Simulation summary

4H-SiC (P63mc, #186), substitutional vanadium on the silicon site adjacent to substitutional beryllium on the silicon site, 4H polytype, charge -2, spin 1/2, on the hexagonal site of Si and the quasi-cubic site of Si, about Cs symmetry, nucleus: Si with 4 C at 1.87 to 1.91 Å, 3.21 Å from the atom with the most spin, mean of 2 alike; DD-PBE0 on HSE06 geometries (remark: the isotropic part lacks core polarization); isotropic ²⁹Si hyperfine coupling a: -27.3 MHz; axial ²⁹Si hyperfine coupling b (A∥ = a + 2b): -1.45 MHz
diamond cubic Si (Fd-3m, #227), substitutional zinc adjacent to substitutional selenium, charge +1, spin 1/2, about Cs symmetry, nucleus: Si with 1 Zn at 2.33 Å and 3 Si at 2.33 to 2.34 Å, 4.0 Å from the atom with the most spin; DD-PBE0 on HSE06 geometries (remark: probably depends on the cell's size; rough, as it's sensitive to the k-mesh; the isotropic part lacks core polarization); isotropic ²⁹Si hyperfine coupling a: 7.97 MHz; axial ²⁹Si hyperfine coupling b (A∥ = a + 2b): -1.31 MHz